Computed values

We ran r2SCAN ΔSCF on r2SCAN+rVV10 geometries on a C atom (bonded to 3 H and In; one of 3 alike) of intact adsorbed InMe3 on alpha-quartz SiO2(0001) bearing 9.7 geminal silanol groups per square nanometer (surface coverage 0.70 nm⁻²) (remark: its lab check passed, but had no case like this) and found that its C 1s BE (vs. E_vac of the adsorbate-free surface, one-point calibration to experiment) is 288.62 eV.